First-principles data

CdTl$_4$P$_4$S (R3m, No. 160) (external pressure of 1 GPa) was studied in LDA, where its volume equals 25.9 Å³ per atom.